Simulation summary

1. CuCaAs (space group P63/mmc): SevenNet-l3i5 (machine-learned potential) volume per atom 20 Å3/atom
2. CdSn3S4 (space group Pm-3m), ε_biax = -2.4% in the (001) plane, all other strains zero: MACE-MPA-0 (machine-learned potential) E(ε) − E(0) 12.53 meV atom⁻¹, mean in-plane stress (negative in compression) -3.690 GPa